Simulation summary

non-crystalline SiO2, reaction Si-O + H2O → Si-OH + H-O of one molecule with one Si-O bond, at one 1.63 Å bond picked for a low transition state, with the attacked Si bonded to 4 O, and the leaving O to 2 Si at an angle of 117° to the bond | r²SCAN on r²SCAN+rVV10 geometries (remark: barely checked against measurements; a learned potential made the glass; probably about 0.2 eV too low, to judge by coupled cluster on molecules; the attacked bond doesn't fully break) | transition-state energy (relative to the free gas and the empty glass): 0.55 eV | activation barrier (from the molecule's lowest state beside the bond): 0.79 eV
ε-SnCu3 (Pmmn), with the a axis shorter than b | r²SCAN with spin–orbit coupling + Boltzmann transport (remark: the same calculation in r2SCAN missed its lab check) | electron mean free path at 295 K, as ρλ over the phonon-limited resistivity (along a): 17.4 nm | electron mean free path at 295 K, as ρλ over the phonon-limited resistivity (along b): 15.0 nm | electron mean free path at 295 K, as ρλ over the phonon-limited resistivity (along c): 14.6 nm | current-weighted electron mean free path at 295 K (along a): 18.3 nm | current-weighted electron mean free path at 295 K (along b): 15.7 nm | current-weighted electron mean free path at 295 K (along c): 15.5 nm